DFT results

Compound  Symmetry  System  Theory  Remark  Result
BN  -  isolated sheet, +3% in-plane biaxial strain  DFT (PBE)  -  strain energy per atom 48.68 meV atom⁻¹; average in-plane stress (tensile positive) 9.229 N/m
ordered Mg0.5Zn0.5O  R-3m  +1.2% biaxial strain parallel to (0001)  DFT (PBEsol)  -  strain energy per atom 2.791 meV atom⁻¹; ⟨σ_∥⟩ (tension positive) 4.140 GPa
ordered BaZr0.5Ti0.5O3  P4/mmm  -2% biaxial strain parallel to (110)  DFT (PBE)  -  strain energy per atom 12.33 meV atom⁻¹; ⟨σ_∥⟩ (tension positive) -6.955 GPa
Ge5Si9  R3m  -3% biaxial strain in the (0001) plane  MACE-MPA-0 (machine-learned potential)  -  strain energy per atom 23.22 meV atom⁻¹; ⟨σ_∥⟩ (tension positive) -6.034 GPa
2H-WSe2  P63/mmc  +2.4% biaxial strain in the (0001) plane  DFT-LDA  -  strain energy per atom 15.61 meV atom⁻¹; ⟨σ_∥⟩ (tension positive) 5.438 GPa
La3O6Y  P3m1  uniaxially strained by -2% along [1-100]  DFT (PBE)  -  strain energy per atom 1.059 meV atom⁻¹; axial stress under uniaxial loading (tensile positive) -1.166 GPa
NaCl-type InSb  -  +1.5% biaxial strain parallel to (001)  SevenNet-l3i5 (machine-learned potential)  -  strain energy per atom 3.944 meV atom⁻¹; ⟨σ_∥⟩ (tension positive) 1.406 GPa
Mo3Ru5  Pmm2  -3% biaxial strain parallel to (001)  PET-OMat-S (machine-learned potential)  -  strain energy per atom 37.79 meV atom⁻¹; ⟨σ_∥⟩ (tension positive) -14.67 GPa
SnSi3  R3m  +1.5% uniaxial strain along [0001]  PBEsol0  doubtful: it includes the strain energy of another functional's geometry  strain energy per atom 2.879 meV atom⁻¹
CsF6RbSn  P3m1  +2% biaxial strain parallel to (10-10)  PET-MAD-S 1.6 (machine-learned potential)  -  strain energy per atom 1.839 meV atom⁻¹; ⟨σ_∥⟩ (tension positive) 0.778 GPa
K2OsCl5Br  I4mm  +1.5% biaxial strain in the (001) plane  SevenNet-l3i5 (machine-learned potential)  -  strain energy per atom 0.436 meV atom⁻¹; ⟨σ_∥⟩ (tension positive) 0.160 GPa
ordered In0.4Ga0.2Al0.4As  R3m  -1% biaxial strain parallel to (11-20)  PBE+D3(BJ)  -  strain energy per atom 2.010 meV atom⁻¹; ⟨σ_∥⟩ (tension positive) -1.300 GPa